| Compound | Space group | Case | Functional | Mean atomic volume [A^3/atom] |
|---|---|---|---|---|
| Hf3Ti2N5 | R-3m | -2.4% biaxial strain in the (0001) plane | PBE | 11 |